Computed values

## rubidium lutetium scandium sulfide Rb<sub>2</sub>LuScS<sub>4</sub> in P-3m1
DFT-r2SCAN results
static permittivity: 12.2

## monoclinic Li₂RbCs₃P₂ in No. 6, [100] axis strained by +3%, remaining dimensions unchanged
TASK results
calculated smallest direct gap: 2.695 eV

## CdSnSiO5 in C2/c, at 8 GPa
DFT-r2SCAN results
remark: without LO-TO splitting
top optical phonon: 995 cm⁻¹

## gold aluminum selenide AuAlSe<sub>2</sub> in P4<sub>2</sub>/m, at the lattice parameters of AgAlSe<sub>2</sub>
DFT (LDA) results
calculated smallest direct gap: 3.000 eV

## GeSi<sub>4</sub> in I-4m2, under 1 GPa
evGW@r²SCAN results
calculated band gap: 1.12 eV
expt.: Si0.8Ge0.2 (alloy, amorphous): optical gap = 1.62 eV (film, hydrogenated (a-Si1-xGex:H), glow discharge)

## Zr<sub>4</sub>HfS<sub>3</sub>Se<sub>7</sub> in P3m1, +3% [11-20] uniaxial strain
rVV10 results
energy relative to the unstrained cell: 7.044 meV/atom
uniaxial stress, positive in tension: 2.939 GPa

## aluminum tantalum niobium sulfide Al<sub>2</sub>TaNbS<sub>8</sub> in Immm
DFT-PBEsol results
energy of formation: -0.90 eV per atom

## rock-salt ZnO in Fm-3m
SCAN results
energy relative to the zinc blende structure: 114.7 meV/atom

## lanthanum titanium carbide LaTiC in Pmmn, at the lattice parameters of LaScC
DFT-PBEsol results
remark: doubtful
Drude plasma energy (mean over directions): 2.841 eV

## Al<sub>4</sub>InP<sub>4</sub>As in R3m, +1% [1-100] uniaxial strain
MACE-MPA-0 (machine-learned potential) results
energy relative to the unstrained cell: 0.753 meV/atom
uniaxial stress, positive in tension: 1.087 GPa

## SrSnSb2O8 in C2/m
WC results
mean electron mass: 0.35 electron masses

## BiSrCaAsO<sub>6</sub> in R3
DFT-PBEsol results
energy of formation: -2.02 eV per atom

## Ag5In in C2/m
DFT-HSE06 results
calculated band gap: 0.00 eV

## SrAgBi in Cmc21
HSE03+SOC results
calculated band gap: 0.00 eV

## calcium platinum nitride CaPtN in P4<sub>2</sub>/mmc, +4.5% biaxial strain parallel to (110), zero out-of-plane strain
DFT-HSE06 results
calculated band gap: 0.00 eV

## CuZnAl4 in I41/amd
DFT-r2SCAN results
density: 3.995 g/cm³
mean distance to the nearest neighbour: 2.498 Å
lattice constant a: 5.813 Å
lattice constant c: 11.65 Å
mean distance from the Cu site to its 8 nearest neighbours: 2.488 Å